compound & space group & system & functional & remark & result \\
\hline
cubic Si & Fd$\bar{3}$m & 90° Shockley partial dislocation with an Cl interstitial, Burgers vector 1/6⟨112⟩, line along ⟨110⟩, glide plane (111), core structure: glide set, with the single-period reconstruction, one defect per 15.4 Å of line & dielectric-dependent r²SCAN hybrid on r²SCAN geometries & the same calculation in r2SCAN missed its lab check; the clean core has a lower form, which was corrected for & binding energy to the dislocation (positive if they attract, charge +1) 1.59 eV \\
the reaction CCH2CHCC* → CCHCHCC* + H* on Ir(100) & - & - & harmonic transition-state theory on r²SCAN+rVV10//rev-vdW-DF2 & the same calculation in rev-vdW-DF2 missed its lab check on barriers & log10 of the forward rate constant in s⁻¹ (200 °C) 5.6; log10 of the forward rate constant in s⁻¹ (300 °C) 6.9; log10 of the forward rate constant in s⁻¹ (400 °C) 7.9; log10 of the backward rate constant in s⁻¹ (300 °C, per site at unit coverages) 3.2 \\
clean InAs(001)-β2(2×4) & - & reaction H2O(g) → OH* + H* (dissociative adsorption; OH goes to the In atom and H to the As atom) at a threefold atom at the trench's edge and the dimer atom that it bears (bare In and bare As), 2.96 nm² cell & rev-vdW-DF2//r²SCAN+rVV10 & not checked against measurements & adsorption energy before reaction (negative if bound) -0.62 eV; reaction energy (from the separated reactants to the product) 0.00 eV \\
wurtzite AlN & P63mc & B on Al's site next to interstitial N, charge +1, spin 1, about Cs symmetry, nucleus: B with 4 N at 1.61 to 1.63 Å, part of the defect, 1.62 Å from the atom with the most spin & r²SCAN on HSE06 geometries & the ground state is unsure; in a test radical the isotropic part was over 25% off the all-electron value & isotropic ¹¹B hyperfine coupling a 13.9 MHz; axial ¹¹B hyperfine coupling b (A∥ = a + 2b) 4.94 MHz \\
surface-fluorinated monoclinic HfO$_{2}$(001) bearing 7.6 bridging fluorine atoms per square nanometer & - & F atom (in F5Mo; bonded to Mo, and to Hf of the surface) of reacted MoF6 (split into F5Mo (on Hf and O) and F (on Hf)), coverage = 0.95/nm2 & r²SCAN ΔSCF on r²SCAN+rVV10 geometries & its lab check passed, but had no case like this; one of several forms of this termination; the surface is metastable, as it has a lower form; other products may be lower & core-level F 1s binding energy (from the vacuum level of the adsorbate-free surface, calibrated to one measured line) 691.72 eV \\
aqueous reaction H3PO4 + Al(OH)2(NHAlF(OH)(H2O))(H2O) → P(O)(OH)2(OAlF(OH)(H2O)) + Al(OH)2(NH2)(H2O) & - & 1 mol dm⁻³ in pure water, undissociated forms, no explicit solvent & PBE0-D3(BJ)/SMD//B3LYP-D4 & checked against only a few measurements & Gibbs energy of reaction at 25 °C -64.6 kJ/mol \\
hybrid organosilica glass (SiCOH) with CH$_{2}$ substituted for one in four bridging oxygens (simulation cell Si$_{32}$C$_{16}$O$_{48}$H$_{32}$) & - & reaction Si-O + H2S → Si-SH + H-O of one molecule with one Si-O bond, one representative site, d(Si–O) = 1.63 Å, ∠Si–O–Si = 144°, attacked Si bound to 4 O, leaving O to 2 Si & PBE0-D3(BJ) on r²SCAN+rVV10 geometries & not checked against measurements; the glass is a bond-switching model & energy of the molecule beside the bond before it reacts (relative to the free gas and the empty glass) -0.52 eV \\
*MoOCl$_{3}$ → *MoCl$_{3}$ + *O on Mo(110) predosed with hydrogen to 10.7 atoms nm⁻² & - & surface cell area 1.12 nm² & optB88-vdW//rev-vdW-DF2 & the same calculation in rev-vdW-DF2 missed its lab check on clean surfaces' barriers & energy of the transition state relative to the gas-phase reactant -3.90 eV; energy of the transition state less that on the clean surface, both relative to the gas 0.85 eV \\
O vacancy with added 2 F near the interface of HfO2/SiO2 on Si(001) & - & 0.1 Å into the amorphous SiO$_{2}$ from interface 1, the upper (001) face of silicon against SiO$_{2}$ & HSE06 & one site in one model; not checked against measurements & passivation reaction energy (negative if exothermic) exchanging atoms with F2 molecules (Fermi level at mid-gap of Si) -7.75 eV; passivation reaction energy (negative if exothermic) from 2 HF, releasing H2 (Fermi level at mid-gap of Si) -1.94 eV \\
C & Fd-3m & Al on C's site next to a vacancy of C, net spin 1 μB at charge -2 and 0 μB at charge -3 & HSE06 & an unsure charge correction; such energies were too low in their lab check & vertical emission energy if radiative (electron capture at charge -2) 1.55 eV; vertical photoionization energy (electron release from charge -3) 1.66 eV; vertical emission energy if radiative (hole capture at charge -3) 3.64 eV; vertical photoionization energy (hole release from charge -2) 3.75 eV \\
amorphous ternary oxide containing indium and gallium in a mole ratio of 1 to 1 & - & O atom (bonded to 1 In and 3 Ga; 2.51 Å from the defect) at an O vacancy holding two H (charge 0; as two H on metals; the missing O was bonded to 2 In and 2 Ga; nearest metals Ga at 2.2 Å, Ga at 2.2 Å, In at 2.3 Å, In at 2.8 Å and In at 3.4 Å) & HSE06 on r²SCAN geometries & such values missed their lab check; a learned potential made the glass & quadrupole coupling C_Q of ¹⁷O 2.40 MHz \\
Nb in place of one Mo atom 1.7 Å below the Si-terminated hexagonal MoSi2(10-11) surface & - & - & RPBE on rescaled rev-vdW-DF2 geometries & the same calculation in rev-vdW-DF2 missed its lab check on pure metals & substitution energy (Nb taken from solid Nb, Mo returned to solid Mo) -0.31 eV; segregation energy (from the like site 4.6 Å deep, negative if this site is favored) -0.16 eV \\
aqueous [TiF$_{4}$(OH)(H$_{2}$O)]²⁻ ion & - & spin-1/2 octahedral complex & B3LYP-D4/C-PCM with no outer waters & - & highest harmonic wavenumber 3839 cm-1 \\
clean β-Ga$_{2}$O$_{3}$(010) surface & - & surface Ga atom (bonded to 3 O, and to N of the adsorbate; 0.1 Å below the adsorbate-free surface's top heavy atom) beside the adsorbed product of the step NH3 → NH2* + H* (NH3 dissociates at a bond to H), coverage = 0.73/nm2 & HSE06 ΔSCF on r²SCAN+rVV10 geometries & its lab check passed, but had no case like this; the surface is metastable, as it has a lower form; the product may have lower forms & core-level Ga 2p3/2 binding-energy shift (relative to the substrate's own line) 0.72 eV \\
amorphous oxide with a metal composition of In:Ga:Zn = 2:1:3 & - & Zn atom (bonded to 4 O; 2.02 Å from the defect) at an O vacancy (charge +2; the missing O was bonded to 1 Ga and 2 Zn; nearest metals Zn at 2.0 Å, Ga at 2.4 Å, Zn at 2.7 Å, Zn at 2.8 Å and Ga at 3.3 Å) & r2SCAN & such values missed their lab check; a learned potential made the glass; includes a lasting rearrangement of the glass & quadrupole coupling C_Q of ⁶⁷Zn 26.5 MHz; field-gradient asymmetry η 0.36 \\
zinc-blende GaP & F-43m & Nb on Ga's site, net spin 1 μB at charge +1 and 2 μB at charge 0 & HISS & - & mass-weighted displacement ΔQ between the charge states (+1/0) 1.16 amu^½ Å; largest displacement of an atom between the charge states (+1/0) 0.04 Å \\